When the (010) facet of loellingite FeAs2 (d_slab = 9.0 Å) is calculated with WC (remark: doubtful: it includes the strain energy of another functional's geometry), the surface energy is 1.57 J/m2.